DFT results

Compound & Symmetry & Functional & Electron effective mass in the lightest direction [m_0] & Largest principal value of the conduction-band effective mass tensor [m_0] & Electron density-of-states effective mass [m_0] & Energy separation to the next conduction band at the CBM [eV] & Minimum energy separation to the next conduction band for states near the CBM [eV] & Hole effective mass in the lightest direction [m_0] \\
\hline
TlIn2Cl3 & Cmcm & r²SCAN & 0.33 & 0.40 & 0.52 & 0.05 & 0.05 & 0.22 \\
Cd(OH)Br & Pnma & r²SCAN & 0.29 & 0.31 & 0.29 & 1.74 & 1.50 & 0.43 \\